berthierite (FeSb2S4) (Pnma), -2.4% uniaxial strain along [100] by PBEsol (remark: doubtful: the gap is so narrow that the bands may be crossed or inverted) -> theoretical band gap Eg 0.10 eV
W3Mo2N5 (Cm), -0.5% biaxial strain in the (100) plane by PBEsol -> theoretical band gap Eg 0.00 eV
Nb2O5 (Pbam, No. 55), pressure: 10 GPa by HSE06@PBE -> theoretical band gap Eg 3.70 eV; vs measured: Nb2O5 (phase not stated) at ambient pressure: band gap = 3.49 eV
SnMnSe3 (R3, No. 146), FM by PBEsol -> theoretical band gap Eg 0.00 eV
FeMg3Si2O8 (Pmc21, No. 26), +2.25% axial strain along [010] at fixed cross-section by r²SCAN -> theoretical band gap Eg 1.17 eV
Cd5PbS3Se3 (Cm, No. 8) by r2SCAN0 -> theoretical band gap Eg 2.50 eV
In2PBr (R3m, No. 160) by HSE06@PBE -> theoretical band gap Eg 1.65 eV
Cu2O (Pn-3m, No. 224), (001) in-plane biaxial strain of +1.6% by mBJ -> theoretical band gap Eg 0.75 eV; vs measured: unstrained Cu2O (Pn-3m): band gap = 2.17 eV (0 K)